First-principles data

compound & space group & functional & ΔE$_{f}$ [eV atom⁻¹] \\
\hline
lanthanum yttrium chromium oxide (La$_{3}$YCr$_{4}$O$_{16}$) & P$\bar{4}$m2, No. 115 & r2SCAN+U & -2.77 \\